{"formula": "tetragonal PrNpO₂I₂", "sg": "P4mm, No. 99", "xc": "DFT-HSE06", "remark": "4f levels left out", "calculated band gap [eV]": 3.00}